Q: What does r2SCAN+rVV10 give for triclinic C19H15N3O3 (P-1, no. 2)?
A: The E_hull is 302 meV atom⁻¹, the cohesive energy of the solid is 5.16 eV per atom and the mass density is 1.48 g/cm3.

Q: What does r²SCAN give for tetragonal RaLaCuO2(BO3) (P4bm, no. 100)?
A: The ab-plane hole mass is 0.41 m_0.

Q: What does r²SCAN give for tetragonal intermetallic Ba2Ag4Zn3Al (P-4m2, no. 115)?
A: The absolute value of eQV_zz/h at the aluminum nucleus is 2.11 MHz and the position of the highest-frequency peak in the aluminum NQR spectrum is 0.633 MHz.

Task: estimate the r2SCAN+rVV10 result for monoclinic potassium indium iodide (K3In2I5) (C2/m, no. 12).
Answer: energy separation ΔE to the next valence band 0.69 eV

Task: estimate the r²SCAN result for rhombohedral intermetallic Pt3Ag2 (R-3m, no. 166).
Answer: unscreened Drude plasma energy 6.85 eV, lowest of the three principal unscreened plasma energies 4.67 eV, ħω of the lowest plasmon 23.92 eV, −Re(ε)/Im(ε) at a wavelength of 633 nm 0.83, solar-weighted absorptance of an optically thick sample 28 % and visible light transmittance of a 10 nm film 28 %

Task: estimate the HSE06 result for triclinic Cs2H3AsSeO8 (P-1, no. 2).
Answer: calculated smallest valence-to-conduction band separation at the same k-point 6.14 eV and calculated band gap including spin-orbit coupling 6.08 eV

Task: estimate the r²SCAN result for Ag2Ga2SeS3 (C2).
Answer: principal component of the electric field gradient at the silver site 5.54 ×10²¹ V/m², EFG asymmetry parameter η at the Ag site 0.33, principal component of the electric field gradient at the gallium site 0.31 ×10²¹ V/m², EFG asymmetry parameter η at the Ga site 0.88, absolute value of eQV_zz/h at the gallium nucleus 1.29 MHz and position of the highest-frequency peak in the gallium NQR spectrum 0.723 MHz

Q: What does r2SCAN+U+rVV10 give for monoclinic cesium titanium bromide (CsTiBr3) (C2/m, no. 12)?
A: The electron effective mass along a direction 2° from [001] is 13 m_0 and the electron mass in a direction 2° away from the perpendicular to the b–c plane is 29 m_0.

Q: What does r²SCAN give for orthorhombic intermetallic Zr2Ti2In3 (Cmmm, no. 65)?
A: The magnetic moment per atom is 0.00 μB per atom.

Task: estimate the r2SCAN+rVV10 result for La4PTeSe2 (P2/m).
Answer: C11 117 GPa, C12 37.7 GPa, C13 54.4 GPa, C22 121 GPa, C23 55.8 GPa and C33 102 GPa

Q: What does r²SCAN give for tetragonal lanthanum gold gallium germanide (La2Au3GaGe4) (P-4m2, no. 115)?
A: The ρλ product along the least favorable axis is 50.2 ×10⁻¹⁶ Ω m².

Q: What does r2SCAN+rVV10 give for RbI3 (Pnma)?
A: The mean Bader charge on rubidium atoms is 0.84 e and the mean Bader charge on iodine atoms is -0.28 e.

Q: What does r²SCAN give for WNiRhPt (I-4m2) (remark: metallic, and in good metals electrons carry most of the heat)?
A: The electronic thermal conductivity LσT at 300 K (Wiedemann–Franz) is 57 W/m·K, the B/G is 2.22, the longitudinal acoustic velocity is 5.42 km/s, the transverse wave speed c_T is 2.87 km/s, the average sound velocity is 3.21 km/s, the Debye temperature (Θ_D) is 400 K and the glass limit of κ_lat is 1.1 W/m·K.

Task: estimate the r²SCAN result for hexagonal Y4C2BiS (P-6m2, no. 187).
Answer: ε_2^inter(0.5 eV) 17, ε_2^inter(0.75 eV) 21, ε_2^inter(1 eV) 12, ε_2^inter(1.25 eV) 6.1, ε_2^inter(1.5 eV) 8.0 and ε_2^inter(2 eV) 9.2

Task: estimate the r²SCAN result for monoclinic silver scandium selenide (AgScSe2) (Cm, no. 8).
Answer: average volume of silver atoms by Bader partitioning 19.7 Å^3, average volume of scandium atoms by Bader partitioning 11.0 Å^3 and average volume of selenium atoms by Bader partitioning 28.6 Å^3

Task: estimate the r²SCAN result for Sr3Zn2Al7 (R-3m).
Answer: ω_p 4.49 eV, r.m.s. Fermi speed 6.77 ×10⁵ m/s, ρ_0λ product 17.9 ×10⁻¹⁶ Ω m², minimum unscreened plasma frequency 3.72 eV, maximum plasma energy ħω_p 4.83 eV and resistivity scaling figure of merit ρλ for the best axis 15.2 ×10⁻¹⁶ Ω m²

Q: What does r²SCAN give for triclinic K4(O2)F6 (P-1, no. 2)?
A: The energy separation ΔE to the next valence band is 0.00 eV.

Task: estimate the r2SCAN+rVV10 result for monoclinic La6Bi2AsTe3 (C2/m, no. 12).
Answer: C11 133 GPa, C12 18.3 GPa, C13 22.8 GPa, C22 101 GPa, C23 59.3 GPa and C33 93.8 GPa

Q: What does r2SCAN+rVV10 give for tetragonal gallium aluminum antimonide (GaAlSb2) (I-42d, no. 122)?
A: The ab-plane hole mass is 0.32 m_0 and the hole effective mass along the c axis is 0.32 m_0.

Q: What does r²SCAN give for hexagonal intermetallic Sc2Co3Al (P6_3/mmc, no. 194)?
A: The R(450 nm) is 61 %, the R(550 nm) is 56 %, the R(633 nm) is 57 % and the R(650 nm) is 58 %.

Q: What does r2SCAN+rVV10 shifted to the HSE06 gap give for triclinic C13H11NSSe (P-1, no. 2)?
A: The refractive index at 589 nm in a direction 40° from the a axis is 1.67, the n (λ = 589 nm, E at 52° to c) is 2.15 and the n(589 nm) at 38° from the b axis is 2.30.

Task: estimate the r2SCAN+rVV10 result for C21H12OS2 (P2/c).
Answer: absolute value of eQV_zz/h at the sulfur nucleus 27.2 MHz and position of the highest-frequency peak in the sulfur NQR spectrum 13.9 MHz

Q: What does r²SCAN give for monoclinic Y6PSe2S3 (C2/m, no. 12) (remark: metallic, and in good metals electrons carry most of the heat)?
A: The B/G is 1.79, the longitudinal acoustic velocity is 5.55 km/s, the transverse wave speed c_T is 3.14 km/s, the average sound velocity is 3.49 km/s, the Debye temperature (Θ_D) is 369 K and the glass limit of κ_lat is 0.83 W/m·K.

Q: What does r²SCAN give for Mg5PtAu4 (P4/mmm)?
A: The mean atomic volume is 17.1 Å³ per atom.